Relaxed structures from a DFT study of the reaction O-AlH2(NEtMe2)* + H2O → O-AlH(OH)(NEtMe2)* + H2 (co-reactant's ligand exchange; following O-H* + AlH3(NEtMe2) → O-AlH2(NEtMe2)* + H2; the grafted Al is bonded to one O and one OH of the surface) on hydroxylated α-Al2O3(0001), with 15.3 bridging OH per nm²

They can include metastable forms and reference structures, such as a clean host or a free molecule. Learned potentials proposed many of the starting structures, and made any amorphous part.

A slab (Al50C4H35NO85), relaxed in r2SCAN+rVV10 with the first 35 atoms held:
175
Lattice="12.5758 0 0 -6.2879 10.891 0 0 0 25" pbc="T T F"
Al 0.001 0 6
Al 8.085 1.556 6
Al 3.594 3.112 6
Al -0.897 4.668 6
Al 7.187 6.224 6
Al 2.696 7.78 6
Al -1.796 9.335 6
O 11.002 0.59 6.137
O 1.299 1.069 6.137
O 3.871 1.453 6.137
O 6.511 2.146 6.137
O 9.383 2.625 6.137
O -0.621 3.009 6.137
O 2.019 3.702 6.137
O 4.892 4.181 6.137
O 7.464 4.565 6.137
O -2.472 5.258 6.137
O 0.401 5.737 6.137
O 2.972 6.121 6.137
O 5.612 6.814 6.137
O -4.091 7.293 6.137
O -1.519 7.677 6.137
O 1.121 8.369 6.137
O 3.994 8.848 6.137
O 6.565 9.233 6.137
O -3.37 9.925 6.137
O -0.498 10.404 6.137
O 2.074 10.789 6.137
Al 5.391 1.038 7.002
Al 0.899 2.594 7.002
Al 8.984 4.149 7.002
Al 4.492 5.705 7.002
Al 0.001 7.261 7.002
Al -4.491 8.817 7.002
Al 3.594 10.373 7.002
Al 2.695 0.519 7.28
Al 10.779 2.074 7.281
Al 6.289 3.631 7.28
Al 1.797 5.189 7.283
Al -2.694 6.742 7.279
Al 5.389 8.298 7.282
Al 0.901 9.853 7.282
O 4.276 0.066 8.28
O 6.788 0.559 8.276
O 9.599 0.931 8.277
O -0.214 1.621 8.279
O 2.297 2.117 8.281
O 5.106 2.489 8.281
O 7.867 3.177 8.279
O 10.38 3.67 8.274
O 0.616 4.045 8.284
O 3.378 4.732 8.279
O 5.889 5.223 8.277
O 8.697 5.6 8.276
O -1.114 6.288 8.279
O 1.399 6.784 8.283
O 4.206 7.154 8.281
O 6.972 7.847 8.277
O -3.09 8.339 8.276
O -0.282 8.712 8.28
O 2.476 9.398 8.285
O 4.992 9.894 8.278
O -4.773 10.27 8.278
Al 0 0.001 9.147
Al 8.089 1.552 9.149
Al 3.595 3.114 9.146
Al 7.186 6.223 9.146
Al -1.793 9.333 9.146
Al -0.904 4.664 9.152
Al 2.698 7.78 9.173
Al 5.391 1.035 9.608
Al 0.896 2.599 9.613
Al 8.978 4.149 9.61
Al 4.49 5.711 9.61
Al -0.001 7.26 9.609
Al -4.492 8.816 9.607
Al 3.592 10.367 9.618
O 8.359 0.121 10.46
O 11.188 0.483 10.472
O 1.118 0.968 10.469
O 3.867 1.671 10.461
O 6.692 2.031 10.465
O 9.189 2.517 10.457
O -0.634 3.224 10.454
O 2.214 3.597 10.479
O 4.699 4.077 10.478
O 7.46 4.789 10.463
O -2.289 5.145 10.459
O 0.207 5.633 10.469
O 2.963 6.326 10.464
O 5.807 6.706 10.451
O 8.305 7.188 10.459
O -1.517 7.898 10.463
O 1.297 8.236 10.492
O 3.8 8.735 10.466
O 6.567 9.461 10.456
O -3.182 9.81 10.462
O -0.679 10.297 10.465
Al 2.702 0.506 11.386
Al 10.764 2.077 11.39
Al 6.295 3.626 11.381
Al 1.775 5.21 11.378
Al -2.691 6.733 11.382
Al 5.391 8.312 11.386
Al 0.911 9.847 11.383
Al -0.008 0.014 11.715
Al 8.062 1.577 11.722
Al 3.571 3.099 11.71
Al -0.918 4.67 11.729
Al 7.166 6.254 11.71
Al -1.813 9.346 11.71
Al 2.659 7.752 11.78
O 0.641 4.179 12.518
O 4.258 7.393 12.53
O 6.944 0.441 12.621
H 4.829 0.594 12.641
O 9.598 1.121 12.581
O -0.38 1.554 12.62
O 2.45 1.995 12.614
H 0.356 2.193 12.582
O 5.118 2.648 12.557
O 7.65 3.107 12.618
O 10.516 3.559 12.579
H 8.404 3.721 12.641
H 4.113 5.128 12.573
O 6.003 5.133 12.586
O 8.699 5.768 12.567
O -1.311 6.204 12.616
H -0.548 6.806 12.623
O 6.775 7.772 12.616
O -2.937 8.217 12.607
H 7.53 8.382 12.645
O -0.279 8.887 12.595
O 2.279 9.328 12.603
O 5.14 9.814 12.592
H 3.058 9.91 12.624
O -4.754 10.428 12.557
O -2.211 10.868 12.624
O 3.262 4.648 12.683
O 1.69 6.574 12.742
H 7.384 0.163 13.429
H 4.514 7.063 13.396
H -2.537 7.931 13.431
H 5.425 9.477 13.444
H 9.716 1.376 13.501
H 2.825 1.723 13.455
H 5.302 2.853 13.473
H -1.882 3.335 13.501
H 0.816 4.242 13.475
H 6.324 4.881 13.456
H 8.847 6.038 13.472
H -0.209 9.303 13.456
H -4.574 10.638 13.472
H -0.947 1.701 14.174
Al 2.431 5.764 14.151
H 1.451 8.741 14.558
H -0.296 7.189 14.657
H 1.624 4.515 14.825
H 3.897 6.072 14.776
O 11.031 1.961 14.925
H 3.869 8.38 15.075
H 3.267 9.98 15.498
H -0.155 5.736 15.649
C 0.066 6.802 15.607
C 1.767 8.469 15.565
H -0.984 2.119 15.687
N 1.521 7.006 15.688
C 3.203 8.919 15.746
H 1.122 8.981 16.296
H -0.44 7.315 16.435
H 3.561 8.795 16.769
C 1.999 6.501 16.982
H 3.083 6.574 17.03
H 1.718 5.452 17.072
H 1.552 7.07 17.807

A slab (Al50C4H35NO85), relaxed in r2SCAN+rVV10 with the first 35 atoms held:
175
Lattice="12.5758 0 0 -6.2879 10.891 0 0 0 25" pbc="T T F"
Al 0.001 0 6
Al 8.085 1.556 6
Al 3.594 3.112 6
Al -0.897 4.668 6
Al 7.187 6.224 6
Al 2.696 7.78 6
Al -1.796 9.335 6
O 11.002 0.59 6.137
O 1.299 1.069 6.137
O 3.871 1.453 6.137
O 6.511 2.146 6.137
O 9.383 2.625 6.137
O -0.621 3.009 6.137
O 2.019 3.702 6.137
O 4.892 4.181 6.137
O 7.464 4.565 6.137
O -2.472 5.258 6.137
O 0.401 5.737 6.137
O 2.972 6.121 6.137
O 5.612 6.814 6.137
O -4.091 7.293 6.137
O -1.519 7.677 6.137
O 1.121 8.369 6.137
O 3.994 8.848 6.137
O 6.565 9.233 6.137
O -3.37 9.925 6.137
O -0.498 10.404 6.137
O 2.074 10.789 6.137
Al 5.391 1.038 7.002
Al 0.899 2.594 7.002
Al 8.984 4.149 7.002
Al 4.492 5.705 7.002
Al 0.001 7.261 7.002
Al -4.491 8.817 7.002
Al 3.594 10.373 7.002
Al 2.694 0.519 7.281
Al 10.78 2.074 7.28
Al 6.289 3.63 7.28
Al 1.797 5.189 7.282
Al -2.694 6.742 7.279
Al 5.388 8.3 7.282
Al 0.901 9.854 7.281
O 4.277 0.065 8.281
O 6.787 0.561 8.276
O 9.597 0.934 8.275
O -0.212 1.622 8.276
O 2.299 2.116 8.28
O 5.105 2.49 8.283
O 7.865 3.178 8.283
O 10.378 3.671 8.273
O 0.618 4.046 8.281
O 3.38 4.732 8.281
O 5.89 5.224 8.281
O 8.696 5.599 8.278
O -1.114 6.287 8.279
O 1.403 6.783 8.283
O 4.207 7.152 8.283
O 6.971 7.846 8.277
O -3.09 8.338 8.275
O -0.281 8.711 8.279
O 2.474 9.4 8.282
O 4.993 9.895 8.274
O -4.772 10.269 8.278
Al 3.592 3.112 9.146
Al -0.901 4.662 9.147
Al 7.185 6.227 9.141
Al -1.792 9.331 9.147
Al 0 0.001 9.155
Al 8.088 1.552 9.15
Al 2.699 7.784 9.174
Al 5.389 1.032 9.609
Al 0.896 2.594 9.615
Al 8.978 4.149 9.61
Al 4.49 5.711 9.611
Al 0.003 7.258 9.609
Al -4.492 8.82 9.606
Al 3.592 10.371 9.613
O -0.635 3.229 10.442
O 8.359 0.126 10.458
O 11.188 0.486 10.454
O 1.117 0.965 10.47
O 3.864 1.665 10.464
O 6.69 2.033 10.467
O 9.189 2.523 10.466
O 2.216 3.594 10.476
O 4.697 4.078 10.487
O 7.453 4.79 10.47
O -2.291 5.142 10.463
O 0.211 5.633 10.466
O 2.973 6.319 10.477
O 5.802 6.709 10.466
O 8.31 7.184 10.454
O -1.513 7.898 10.464
O 1.302 8.23 10.491
O 3.797 8.738 10.454
O 6.568 9.463 10.454
O -3.18 9.806 10.464
O -0.674 10.296 10.464
Al 2.692 0.493 11.398
Al 10.777 2.073 11.381
Al 6.286 3.624 11.375
Al 1.776 5.202 11.384
Al -2.682 6.734 11.383
Al 5.384 8.34 11.38
Al 0.922 9.843 11.378
Al 12.553 0.029 11.739
Al 8.058 1.585 11.726
Al 3.558 3.074 11.711
Al -0.913 4.672 11.719
Al 7.182 6.256 11.696
Al -1.803 9.345 11.712
Al 2.676 7.736 11.782
O 0.637 4.18 12.509
O 6.952 0.44 12.625
H 4.827 0.59 12.643
O 9.599 1.117 12.562
O -0.426 1.557 12.618
O 2.437 1.978 12.609
H 0.32 2.181 12.627
O 5.119 2.658 12.554
O 7.639 3.121 12.62
O -2.048 3.559 12.604
H 4.136 5.003 12.629
O 5.982 5.175 12.613
O 8.7 5.762 12.565
O -1.312 6.2 12.614
H -0.551 6.803 12.638
O 4.275 7.458 12.589
O 6.816 7.787 12.596
O -2.934 8.216 12.599
H 7.566 8.409 12.591
O -0.266 8.889 12.593
O 2.292 9.322 12.591
O 5.12 9.815 12.567
H 3.081 9.894 12.599
O -4.765 10.422 12.561
O -2.209 10.862 12.625
H 8.396 3.732 12.651
O 3.247 4.604 12.71
O 1.711 6.561 12.749
H 4.658 6.658 12.953
H 7.399 0.152 13.426
H -1.668 3.273 13.438
H -2.564 7.946 13.443
H -0.173 9.314 13.448
H 9.802 1.32 13.474
H 2.762 1.727 13.475
H 5.308 2.809 13.479
H 0.824 4.238 13.468
H 6.321 4.896 13.47
H 8.859 6.02 13.473
H 5.254 9.513 13.478
H -4.621 10.609 13.488
Al 2.401 5.746 14.186
H 6.241 8.033 14.244
H -0.164 7.498 14.571
H 2.07 8.625 14.589
H 1.548 4.493 14.793
H 3.859 6.017 14.848
O 5.757 8.335 15.042
H 5.007 7.725 15.058
H -0.298 5.94 15.386
C 0.053 6.967 15.494
C 2.09 8.319 15.637
N 1.508 6.951 15.705
H 3.138 8.221 15.925
H 0.403 9.602 16.169
H -0.469 7.438 16.334
H 1.999 10.303 16.421
C 1.42 9.38 16.498
H 1.404 5.303 16.992
C 1.807 6.315 16.998
H 2.888 6.263 17.128
H 1.382 9.112 17.555
H 1.362 6.872 17.827

A slab (Al50C4H35NO85), relaxed in r2SCAN+rVV10 with the first 35 atoms held:
175
Lattice="12.5758 0 0 -6.2879 10.891 0 0 0 25" pbc="T T F"
Al 0.001 0 6
Al 8.085 1.556 6
Al 3.594 3.112 6
Al -0.897 4.668 6
Al 7.187 6.224 6
Al 2.696 7.78 6
Al -1.796 9.335 6
O 11.002 0.59 6.137
O 1.299 1.069 6.137
O 3.871 1.453 6.137
O 6.511 2.146 6.137
O 9.383 2.625 6.137
O -0.621 3.009 6.137
O 2.019 3.702 6.137
O 4.892 4.181 6.137
O 7.464 4.565 6.137
O -2.472 5.258 6.137
O 0.401 5.737 6.137
O 2.972 6.121 6.137
O 5.612 6.814 6.137
O -4.091 7.293 6.137
O -1.519 7.677 6.137
O 1.121 8.369 6.137
O 3.994 8.848 6.137
O 6.565 9.233 6.137
O -3.37 9.925 6.137
O -0.498 10.404 6.137
O 2.074 10.788 6.137
Al 5.39 1.038 7.002
Al 0.899 2.594 7.002
Al 8.984 4.149 7.002
Al 4.492 5.705 7.002
Al 0.001 7.261 7.002
Al -4.49 8.817 7.002
Al 3.594 10.373 7.002
Al 2.695 0.519 7.28
Al 10.779 2.074 7.281
Al 6.29 3.631 7.28
Al 1.797 5.189 7.283
Al -2.694 6.742 7.279
Al 5.389 8.298 7.282
Al 0.901 9.853 7.282
O 4.276 0.066 8.281
O 6.788 0.559 8.277
O 9.599 0.931 8.277
O -0.214 1.621 8.279
O 2.298 2.117 8.281
O 5.106 2.49 8.281
O 7.867 3.177 8.279
O 10.38 3.67 8.274
O 0.616 4.046 8.284
O 3.378 4.732 8.28
O 5.889 5.223 8.277
O 8.697 5.6 8.276
O -1.114 6.288 8.279
O 1.399 6.784 8.283
O 4.206 7.154 8.281
O 6.972 7.847 8.277
O -3.09 8.339 8.276
O -0.281 8.712 8.28
O 2.476 9.398 8.285
O 4.992 9.894 8.279
O -4.773 10.27 8.278
Al 0 0.001 9.147
Al 8.089 1.552 9.149
Al 3.595 3.114 9.146
Al 7.185 6.223 9.146
Al -1.793 9.333 9.146
Al -0.904 4.665 9.151
Al 2.698 7.78 9.173
Al 5.391 1.035 9.608
Al 0.896 2.599 9.613
Al 8.978 4.149 9.61
Al 4.49 5.711 9.611
Al -0.001 7.26 9.61
Al -4.492 8.816 9.607
Al 3.592 10.366 9.618
O 8.36 0.121 10.462
O 11.188 0.483 10.472
O 1.118 0.968 10.468
O 3.867 1.671 10.462
O 6.692 2.031 10.466
O 9.189 2.517 10.457
O -0.634 3.225 10.452
O 2.214 3.597 10.478
O 4.699 4.078 10.478
O 7.46 4.789 10.464
O -2.289 5.146 10.458
O 0.207 5.633 10.468
O 2.963 6.326 10.465
O 5.806 6.706 10.451
O 8.305 7.188 10.459
O -1.517 7.899 10.464
O 1.297 8.237 10.494
O 3.8 8.735 10.467
O 6.567 9.461 10.457
O -3.182 9.81 10.463
O -0.678 10.298 10.465
Al 2.701 0.506 11.386
Al 10.764 2.078 11.389
Al 6.294 3.626 11.381
Al 1.775 5.209 11.378
Al -2.691 6.733 11.382
Al 5.39 8.311 11.387
Al 0.912 9.848 11.384
Al -0.008 0.014 11.715
Al 8.063 1.578 11.722
Al 3.571 3.099 11.71
Al -0.919 4.67 11.728
Al 7.166 6.254 11.71
Al -1.812 9.346 11.711
Al 2.658 7.752 11.781
O 0.639 4.179 12.517
O 4.257 7.393 12.532
O 6.945 0.442 12.621
H 4.828 0.594 12.642
O 9.599 1.123 12.585
O -0.379 1.555 12.617
O 2.45 1.995 12.615
H 0.358 2.194 12.576
O 5.117 2.649 12.558
O 7.651 3.108 12.618
O 10.516 3.56 12.578
H 8.405 3.722 12.641
H 4.11 5.127 12.574
O 6.003 5.133 12.587
O 8.699 5.768 12.567
O -1.312 6.203 12.616
H -0.548 6.805 12.623
O 6.774 7.772 12.616
O -2.936 8.217 12.607
H 7.53 8.382 12.646
O -0.279 8.888 12.597
O 2.279 9.327 12.606
O 5.139 9.814 12.592
H 3.059 9.909 12.628
O -4.755 10.428 12.558
O -2.211 10.869 12.625
O 3.259 4.647 12.683
O 1.688 6.574 12.743
H 7.383 0.164 13.43
H 4.515 7.063 13.397
H -2.537 7.931 13.432
H 5.421 9.48 13.446
H 9.715 1.393 13.5
H 2.826 1.722 13.454
H 5.302 2.854 13.474
H -1.881 3.335 13.5
H 0.814 4.244 13.474
H 6.324 4.881 13.456
H 8.847 6.038 13.473
H -0.206 9.303 13.457
H -4.578 10.642 13.473
H -0.929 1.728 14.171
Al 2.426 5.764 14.153
H -0.287 7.227 14.645
H 1.486 8.749 14.571
H 1.614 4.515 14.823
H 3.892 6.065 14.779
O 11.066 2.008 14.929
H 3.892 8.351 15.109
H -0.926 2.254 15.649
H -0.177 5.757 15.617
C 0.06 6.82 15.592
C 1.786 8.463 15.578
H 3.311 9.952 15.563
N 1.518 7.003 15.687
C 3.227 8.886 15.784
H 1.141 8.978 16.307
H -0.444 7.33 16.423
H 3.57 8.728 16.808
C 1.976 6.481 16.983
H 3.061 6.527 17.036
H 1.669 5.44 17.068
H 1.539 7.059 17.807

A slab (Al50C4H33NO84), relaxed in r2SCAN+rVV10 with the first 35 atoms held:
172
Lattice="12.5758 0 0 -6.2879 10.891 0 0 0 25" pbc="T T F"
Al 0.001 0 6
Al 8.085 1.556 6
Al 3.594 3.112 6
Al -0.897 4.668 6
Al 7.187 6.224 6
Al 2.696 7.78 6
Al -1.796 9.335 6
O 11.002 0.59 6.137
O 1.299 1.069 6.137
O 3.871 1.453 6.137
O 6.511 2.146 6.137
O 9.383 2.625 6.137
O -0.621 3.009 6.137
O 2.019 3.702 6.137
O 4.892 4.181 6.137
O 7.464 4.565 6.137
O -2.472 5.258 6.137
O 0.401 5.737 6.137
O 2.972 6.121 6.137
O 5.612 6.814 6.137
O -4.091 7.293 6.137
O -1.519 7.677 6.137
O 1.121 8.369 6.137
O 3.994 8.848 6.137
O 6.565 9.233 6.137
O -3.37 9.925 6.137
O -0.498 10.404 6.137
O 2.074 10.788 6.137
Al 5.39 1.038 7.002
Al 0.899 2.594 7.002
Al 8.984 4.149 7.002
Al 4.492 5.705 7.002
Al 0.001 7.261 7.002
Al -4.49 8.817 7.002
Al 3.594 10.373 7.002
Al 2.695 0.517 7.281
Al 10.779 2.073 7.282
Al 6.291 3.631 7.28
Al 1.797 5.191 7.28
Al -2.694 6.744 7.28
Al 5.389 8.297 7.282
Al 0.9 9.854 7.282
O 4.271 0.07 8.284
O 6.786 0.561 8.279
O 9.599 0.933 8.279
O -0.215 1.621 8.285
O 2.296 2.115 8.282
O 5.105 2.488 8.282
O 7.871 3.174 8.283
O 10.386 3.666 8.282
O 0.613 4.043 8.281
O 3.378 4.73 8.273
O 5.894 5.223 8.276
O 8.703 5.597 8.279
O -1.119 6.291 8.277
O 1.397 6.786 8.277
O 4.211 7.155 8.274
O 6.974 7.843 8.279
O -3.093 8.341 8.276
O -0.287 8.716 8.278
O 2.477 9.4 8.282
O 4.992 9.893 8.278
O -4.777 10.269 8.282
Al 3.594 3.116 9.137
Al -0.902 4.67 9.148
Al 7.193 6.22 9.149
Al 8.089 1.549 9.153
Al 2.701 7.784 9.172
Al -1.8 9.337 9.152
Al 6.285 10.885 9.154
Al 5.386 1.041 9.614
Al 0.897 2.587 9.607
Al 8.985 4.143 9.617
Al 4.5 5.712 9.6
Al -0.006 7.275 9.603
Al -4.498 8.812 9.615
Al 3.589 10.359 9.62
O 0.202 5.629 10.442
O 2.972 6.339 10.425
O 8.358 0.123 10.461
O 11.184 0.471 10.471
O 1.105 0.963 10.478
O 3.852 1.682 10.472
O 6.692 2.035 10.472
O 9.204 2.518 10.475
O -0.602 3.219 10.489
O 2.199 3.609 10.468
O 4.706 4.076 10.462
O 7.468 4.783 10.466
O -2.279 5.129 10.474
O 5.808 6.695 10.456
O 8.311 7.182 10.464
O -1.522 7.906 10.459
O 1.296 8.248 10.475
O 3.797 8.732 10.469
O 6.557 9.444 10.467
O -3.191 9.814 10.468
O -0.689 10.306 10.466
Al 1.788 5.256 11.307
Al 2.681 0.511 11.39
Al 10.786 2.062 11.399
Al 6.298 3.628 11.394
Al -2.675 6.736 11.384
Al 5.368 8.27 11.407
Al 0.905 9.851 11.384
Al 8.065 1.575 11.729
Al 3.584 3.131 11.691
Al -0.882 4.668 11.726
Al 7.179 6.242 11.717
Al -1.818 9.368 11.724
Al 6.243 10.855 11.726
Al 2.627 7.75 11.796
O 4.22 7.313 12.527
O 4.042 0.008 12.622
O 6.939 0.446 12.612
O 9.607 1.107 12.569
O 2.366 2.082 12.599
O 5.095 2.655 12.571
O 7.657 3.098 12.631
O -1.984 3.543 12.635
O 0.704 4.322 12.65
O 3.239 4.687 12.602
O 6.028 5.118 12.587
H 4.02 5.278 12.554
O 8.723 5.762 12.572
O -1.276 6.211 12.591
H -0.494 6.796 12.593
O 6.774 7.754 12.623
O -2.932 8.221 12.611
H 7.523 8.372 12.641
O -0.278 8.895 12.566
O 2.264 9.322 12.62
O 5.113 9.749 12.603
H 3.049 9.895 12.638
O -4.769 10.447 12.565
H 4.79 0.629 12.661
O -0.443 1.468 12.668
H 0.411 1.912 12.721
H 1.069 3.43 12.743
H 8.396 3.727 12.667
O 1.605 6.568 12.662
H 7.338 0.153 13.435
H -2.542 7.951 13.445
H 9.772 1.323 13.486
H 2.646 1.929 13.507
H 5.237 2.899 13.485
H -1.588 3.251 13.46
H 6.333 4.877 13.464
H 8.851 6.049 13.476
H 4.269 7.2 13.485
H -0.095 9.167 13.465
H 5.412 9.437 13.459
H -4.573 10.606 13.487
Al 2.08 5.449 14.046
H -0.589 7.367 14.616
H -1.108 5.173 14.656
H 2.102 3.989 14.826
H 3.272 6.327 14.787
H 1.672 8.44 14.76
H -0.073 3.99 15.504
C -0.503 4.991 15.543
C -0.013 7.324 15.541
N 0.598 5.972 15.579
C 0.974 8.472 15.596
H 0.418 9.415 15.555
H -1.127 5.09 16.441
H -0.725 7.397 16.378
H 1.54 8.486 16.528
H 1.662 4.757 16.908
C 1.32 5.788 16.853
H 2.191 6.436 16.884
H 0.653 6.006 17.697

A slab (Al50C4H33NO85), relaxed in r2SCAN+rVV10 with the first 35 atoms held:
173
Lattice="12.5758 0 0 -6.2879 10.891 0 0 0 25" pbc="T T F"
Al 0.001 0 6
Al 8.085 1.556 6
Al 3.594 3.112 6
Al -0.897 4.668 6
Al 7.187 6.224 6
Al 2.696 7.78 6
Al -1.796 9.335 6
O 11.002 0.59 6.137
O 1.299 1.069 6.137
O 3.871 1.453 6.137
O 6.511 2.146 6.137
O 9.383 2.625 6.137
O -0.621 3.009 6.137
O 2.019 3.702 6.137
O 4.892 4.181 6.137
O 7.464 4.565 6.137
O -2.472 5.258 6.137
O 0.401 5.737 6.137
O 2.972 6.121 6.137
O 5.612 6.814 6.137
O -4.091 7.293 6.137
O -1.519 7.677 6.137
O 1.121 8.369 6.137
O 3.994 8.848 6.137
O 6.565 9.233 6.137
O -3.37 9.925 6.137
O -0.498 10.404 6.137
O 2.074 10.789 6.137
Al 5.391 1.038 7.002
Al 0.899 2.594 7.002
Al 8.984 4.149 7.002
Al 4.492 5.705 7.002
Al 0.001 7.261 7.002
Al -4.491 8.817 7.002
Al 3.594 10.373 7.002
Al 2.695 0.52 7.28
Al 10.78 2.073 7.28
Al 6.289 3.631 7.279
Al 1.798 5.189 7.282
Al -2.694 6.742 7.279
Al 5.389 8.298 7.282
Al 0.901 9.853 7.28
O 4.276 0.066 8.282
O 6.788 0.559 8.277
O 9.599 0.932 8.275
O -0.212 1.62 8.277
O 2.299 2.118 8.283
O 5.106 2.489 8.282
O 7.867 3.176 8.279
O 10.378 3.671 8.271
O 0.619 4.046 8.282
O 3.377 4.731 8.282
O 5.889 5.223 8.276
O 8.697 5.6 8.276
O -1.116 6.289 8.278
O 1.4 6.785 8.281
O 4.205 7.152 8.281
O 6.972 7.847 8.276
O -3.09 8.34 8.276
O -0.282 8.712 8.28
O 2.475 9.398 8.284
O 4.993 9.893 8.276
O -4.773 10.271 8.28
Al 8.09 1.552 9.148
Al 3.596 3.114 9.15
Al -0.902 4.664 9.144
Al 7.185 6.224 9.146
Al -1.794 9.334 9.147
Al 0 0 9.151
Al 2.698 7.779 9.174
Al 5.392 1.036 9.608
Al 0.897 2.6 9.615
Al 8.977 4.149 9.608
Al 4.489 5.711 9.612
Al -0.003 7.26 9.607
Al -4.494 8.818 9.609
Al 3.592 10.363 9.614
O -0.639 3.227 10.437
O 8.361 0.121 10.458
O 11.188 0.478 10.462
O 1.119 0.974 10.472
O 3.869 1.671 10.467
O 6.695 2.032 10.466
O 9.193 2.519 10.461
O 2.217 3.593 10.491
O 4.702 4.077 10.479
O 7.462 4.789 10.462
O -2.292 5.143 10.46
O 0.206 5.636 10.46
O 2.96 6.323 10.469
O 5.807 6.707 10.45
O 8.306 7.189 10.459
O -1.518 7.901 10.464
O 1.296 8.233 10.493
O 3.799 8.732 10.462
O 6.57 9.465 10.46
O -3.183 9.812 10.467
O -0.678 10.298 10.465
Al 2.696 0.509 11.381
Al 10.777 2.07 11.378
Al 6.301 3.63 11.381
Al 1.767 5.207 11.388
Al -2.691 6.736 11.382
Al 5.39 8.312 11.386
Al 0.913 9.845 11.377
Al -0.017 0.028 11.727
Al 8.063 1.578 11.72
Al 3.579 3.103 11.718
Al -0.922 4.673 11.71
Al 7.167 6.257 11.711
Al -1.811 9.346 11.714
Al 2.657 7.741 11.782
O 0.622 4.183 12.498
O 4.259 7.376 12.523
O 6.947 0.44 12.619
H 4.849 0.586 12.627
O 9.602 1.104 12.564
O -0.423 1.552 12.619
H 0.31 2.19 12.627
O 5.13 2.647 12.558
O 7.658 3.103 12.623
O -2.048 3.553 12.603
O 6.013 5.13 12.583
H 4.115 5.155 12.569
O 8.701 5.767 12.564
O -1.316 6.201 12.61
H -0.55 6.798 12.628
O 6.777 7.775 12.617
O -2.936 8.22 12.608
H 7.531 8.386 12.65
O -0.272 8.888 12.593
O 2.281 9.326 12.598
O 5.136 9.804 12.593
H 3.065 9.903 12.61
O -4.759 10.447 12.568
O -2.203 10.874 12.625
O 2.488 1.996 12.669
H 8.41 3.72 12.654
O 3.279 4.652 12.694
O 1.696 6.563 12.762
H 7.386 0.154 13.424
H 2.986 1.61 13.397
H -1.654 3.278 13.435
H 4.473 7.168 13.438
H -2.54 7.934 13.435
H 5.442 9.472 13.439
H 9.781 1.363 13.467
H 5.323 2.861 13.47
H 0.768 4.245 13.466
H 6.325 4.892 13.459
H 8.856 6.031 13.47
H -0.174 9.297 13.454
H -4.62 10.716 13.476
Al 2.443 5.747 14.176
H 2.013 8.581 14.537
H 2.021 3.49 14.634
H -0.186 7.399 14.57
H 3.889 6.16 14.791
O 1.636 4.331 14.894
H -0.271 5.854 15.422
C 0.054 6.891 15.501
C 2.052 8.299 15.59
N 1.512 6.917 15.696
H 3.106 8.233 15.867
H 0.335 9.558 16.08
H -0.47 7.37 16.336
H 1.911 10.298 16.333
C 1.354 9.364 16.425
C 1.844 6.331 17.007
H 1.42 5.332 17.057
H 2.928 6.259 17.095
H 1.307 9.12 17.488
H 1.449 6.944 17.823
